DFT results

Task: estimate the r2SCAN meta-GGA result for AuSbS2 (Pnma) (at 3 GPa).
Answer: energy at which optical absorption first reaches 10 per micrometre 1.678 eV, reflectivity at 589 nm 47.24 %, index of refraction n for 589 nm light 4.683, extinction coefficient k at 589 nm 1.790, index of refraction n for 193 nm light 1.787 and extinction coefficient k at 193 nm 1.883

In experiments on Xe (solid, Fm-3m), the refractive index is 1.49 (40 K).
Q: What does LAK give for xenon (Xe) (Fmmm)?
A: The energy at which optical absorption first reaches 10 per micrometre is 7.150 eV, the reflectivity at 589 nm is 3.504 %, the index of refraction n for 589 nm light is 1.461, the extinction coefficient k at 589 nm is 0.000, the index of refraction n for 193 nm light is 1.745 and the extinction coefficient k at 193 nm is 0.011.

Task: estimate the HLE17 result for GeHfO3 (P4mm).
Answer: energy at which optical absorption first reaches 10 per micrometre 4.128 eV, reflectivity at 589 nm 15.96 %, index of refraction n for 589 nm light 2.330, extinction coefficient k at 589 nm 0.000, index of refraction n for 193 nm light 2.795 and extinction coefficient k at 193 nm 2.046

Q: What does PBE0-1/3 give for Li4CdN2 (C2/m) (-1.2% biaxial strain in the (0001) plane)?
A: The energy at which optical absorption first reaches 10 per micrometre is 4.054 eV, the reflectivity at 589 nm is 16.20 %, the index of refraction n for 589 nm light is 2.347, the index of refraction n for 193 nm light is 1.629 and the extinction coefficient k at 193 nm is 1.462.

Q: What does evGW@r2SCAN give for Ga2F3 (C2/m)?
A: The energy at which optical absorption first reaches 10 per micrometre is 5.338 eV, the reflectivity at 589 nm is 9.050 %, the index of refraction n for 589 nm light is 1.861, the extinction coefficient k at 589 nm is 0.000, the index of refraction n for 193 nm light is 2.262 and the extinction coefficient k at 193 nm is 0.938.

Q: What does r2SCAN meta-GGA give for LiNbCoAl (F-43m) (-1.6% uniaxial strain along [110])?
A: The energy at which optical absorption first reaches 10 per micrometre is 1.425 eV, the reflectivity at 589 nm is 67.70 %, the index of refraction n for 589 nm light is 6.968, the extinction coefficient k at 589 nm is 4.775, the index of refraction n for 193 nm light is 2.004 and the extinction coefficient k at 193 nm is 1.906.

Q: What does HSE06 hybrid DFT give for Ga2Al2NAs3 (P-4m2) (+0.75% biaxial strain in the (001) plane)?
A: The energy at which optical absorption first reaches 10 per micrometre is 2.180 eV, the reflectivity at 589 nm is 30.86 %, the index of refraction n for 589 nm light is 3.455, the extinction coefficient k at 589 nm is 0.372, the index of refraction n for 193 nm light is 1.972 and the extinction coefficient k at 193 nm is 2.943.

Q: What does SOGGA11-X give for Ag2RuO2F4 (C2/m)?
A: The energy at which optical absorption first reaches 10 per micrometre is 3.782 eV, the reflectivity at 589 nm is 14.50 %, the index of refraction n for 589 nm light is 2.230, the extinction coefficient k at 589 nm is 0.000, the index of refraction n for 193 nm light is 1.398 and the extinction coefficient k at 193 nm is 0.155.

Task: estimate the r2SCAN meta-GGA result for VCdZnN3 (Cm).
Answer: energy at which optical absorption first reaches 10 per micrometre 2.273 eV, reflectivity at 589 nm 32.12 %, index of refraction n for 589 nm light 3.599, extinction coefficient k at 589 nm 0.239, index of refraction n for 193 nm light 1.768 and extinction coefficient k at 193 nm 1.843

Task: estimate the MS0 result for HfO3 (Cmcm) (-0.5% biaxial strain in the (010) plane).
Answer: energy at which optical absorption first reaches 10 per micrometre 6.542 eV, reflectivity at 589 nm 11.53 %, index of refraction n for 589 nm light 2.028, extinction coefficient k at 589 nm 0.000, index of refraction n for 193 nm light 2.636 and extinction coefficient k at 193 nm 0.121

Task: estimate the GGA-PBEsol result for stannite copper zinc silicon sulfide (I-42m) (+1.6% biaxial strain in the (110) plane).
Answer: energy at which optical absorption first reaches 10 per micrometre 2.530 eV, reflectivity at 589 nm 28.00 %, index of refraction n for 589 nm light 3.232, extinction coefficient k at 589 nm 0.212, index of refraction n for 193 nm light 2.547 and extinction coefficient k at 193 nm 1.913

Task: estimate the r2SCAN meta-GGA result for silver niobate (AgNbO3) (C2/m).
Answer: energy at which optical absorption first reaches 10 per micrometre 3.091 eV, reflectivity at 589 nm 18.71 %, index of refraction n for 589 nm light 2.524, extinction coefficient k at 589 nm 0.000, index of refraction n for 193 nm light 2.040 and extinction coefficient k at 193 nm 1.129